DFT results

Q: What does optB88-vdW//r2SCAN+rVV10 give for the reaction MoCl5 → MoCl4* + Cl* at a full inhibitor layer of p-toluidine (bound by toluidine → C7H8N* + ½ H2; 5.6 per nm²), less one molecule per cell, on bare TiN(100) (1.78 nm² cell) (remark: not checked against measurements; from a constrained structure, not a true saddle; the top may be a constrained point on the way into the layer)?
A: The transition-state energy (relative to the separated reactants) is 1.10 eV and the shift of the transition-state energy by the inhibitor (inhibited less uninhibited surface, each at its best site) is 6.17 eV.

Q: What does transition-state theory on rev-vdW-DF2//r2SCAN+rVV10 give for tris(acetylacetonato)ruthenium adsorbed on bare Ru(0001) (1.57 nm² cell, gas at 10 Pa) (remark: this method missed its lab check on desorption; crowded by its periodic images; the adsorbed molecule has a nearly broken bond)?
A: The log10 of the equilibrium fractional coverage by the intact molecule, ignoring reactions (250 °C) is 0.0.

Q: What does transition-state theory on ωB97M-V//r2SCAN+rVV10 give for Mo(CO)6 adsorbed on a full inhibitor layer of octylphosphonic acid (bound by OctPO3H2 + OH* → PC8H18O3* + H2O; 4.1 per nm²) on a-SiO2 slab with 4.1 surface OH per nm² (in-plane cell area 1.45 nm², pressure of the gas 10 Pa) (remark: not checked against measurements; one patch of a glass that a learned potential made; the slab has a lower form; with estimated vibrations)?
A: The log10 of the equilibrium fractional coverage by the intact molecule, ignoring reactions (250 °C) is -8.0.

Task: estimate the optB88-vdW//r2SCAN+rVV10 result for the reaction MoO2(acac)* + H2 → MoHO2* + Hacac on amorphous WO3 with 4.1 OH per nm² (a model of tungsten's native oxide), carrying the product of MoO2(acac)2 → MoO2(acac)* + acac* (surface cell area 1.46 nm²) (remark: not checked against measurements; a structure isn't fully relaxed; one patch of a glass that a learned potential made; the precursor's own reaction is doubtful).
Answer: reaction energy (from the separated reactants to the separated products) 1.68 eV and desorption energy of the gaseous product 0.73 eV

Task: estimate the transition-state theory on optB88-vdW//r2SCAN+rVV10 result for the reaction Hf(NEtMe)4 → C12H31HfN4* + H* (by C-H scission; Hf(NEtMe)4 = tetrakis(ethylmethylamido)hafnium) at a full inhibitor layer of butanethiol (bound by BuSH → C4H9S* + ½ H2; 6.1 per nm²) on clean W(110) surface (in-plane cell area 1.48 nm², pressure of the gas 10 Pa) (remark: not checked against measurements; from a constrained structure, not a true saddle; the final products' energy is unknown; with estimated vibrations).
Answer: log10 of the net rate per site in s⁻¹, ignoring competing reactions (150 °C) -75.6, log10 of the net rate per site in s⁻¹, ignoring competing reactions (250 °C) -62.5 and log10 of the net rate per site in s⁻¹, ignoring competing reactions (350 °C) -53.6

Q: What does transition-state theory on optB88-vdW//r2SCAN+rVV10 give for tetrakis(dimethylamido)hafnium adsorbed on a full inhibitor layer of HCOOH (bound by HCOOH + OH* → CHO2* + H2O; 6.7 per nm²), less one molecule per cell, on a-HfO2 slab with 6.7 surface OH per nm² (surface cell area 1.19 nm²) (remark: not checked against measurements; one patch of a glass that a learned potential made; with estimated vibrations)?
A: The Arrhenius activation energy of molecular desorption (250 °C) is 1.29 eV, the log10 of the rate constant of molecular desorption in s⁻¹ (150 °C) is 8.4 and the log10 of the rate constant of molecular desorption in s⁻¹ (250 °C) is 11.3.

Q: What does transition-state theory on optB88-vdW//r2SCAN+rVV10 give for MoF6 adsorbed on Ge(100)-(2×1), with one H on each dimer atom (1.28 nm² cell, gas at 10 Pa) (remark: not checked against measurements; an electron probably moves on adsorption)?
A: The log10 of the equilibrium fractional coverage by the intact molecule, ignoring reactions (250 °C) is -3.4.

Task: estimate the transition-state theory on optB88-vdW//r2SCAN+rVV10 result for the reaction Si-H* + Hf(MeCp)2Me(OMe) → Si-OMe* + HfH(MeCp)2Me (Hf(MeCp)2Me(OMe) = methoxo(methyl)bis(methylcyclopentadienyl)hafnium) on Si(100)-(2×1):H with one H per dimer atom (in-plane cell area 1.18 nm², pressure of the gas 10 Pa) (remark: r2SCAN+rVV10 missed its lab check on sticking probabilities; a higher saddle may lie on the way; an unconfirmed saddle; from a constrained structure, not a true saddle).
Answer: log10 of the rate constant of the reaction from the adsorbed state in s⁻¹ (250 °C) -3.4

Task: estimate the transition-state theory on rev-vdW-DF2//r2SCAN+rVV10 result for tetrakis(dimethylamido)hafnium adsorbed on a full inhibitor layer of butanethiol (bound by BuSH + OH* → C4H9S* + H2O; 3.8 per nm²) on disordered RuO2 layer on Ru(0001), with 3.8 OH per nm² (a model of ruthenium's native oxide) (1.57 nm² cell, gas at 10 Pa) (remark: not checked against measurements; its electronic state is in doubt; one patch of a glass that a learned potential made; with estimated vibrations).
Answer: log10 of the equilibrium fractional coverage by the intact molecule, ignoring reactions (250 °C) -9.0

Task: estimate the RPBE//r2SCAN+rVV10 result for the reaction C4H9S* → C4H9* + S* at a full inhibitor layer of butanethiol (bound by BuSH → C4H9S* + ½ H2; 5.9 per nm²) on clean Cu(100) surface (surface cell area 1.01 nm²) (remark: r2SCAN+rVV10 missed its lab check on layers' densities and losses; the products may lie far above their lowest places).
Answer: reaction energy (to the adsorbed products) 0.71 eV

Q: What does HSE06-D3(BJ)//r2SCAN+rVV10 give for the reaction O-H* + Ru(EtCp)2 → O-Ru(EtCp)* + EtCpH (Ru(EtCp)2 = bis(ethylcyclopentadienyl)ruthenium) at a full inhibitor layer of ethanol (bound by EtOH + OH* → C2H5O* + H2O; 3.4 per nm²), less one molecule per cell, on a-MoO3 with 4.1 OH/nm² (Mo native oxide model) (surface cell area 1.46 nm²) (remark: not checked against measurements; from a constrained structure, not a true saddle; one patch of a glass that a learned potential made)?
A: The transition-state energy (relative to the separated reactants) is 0.86 eV and the shift of the transition-state energy by the inhibitor (inhibited less uninhibited surface, each at its best site) is 1.01 eV.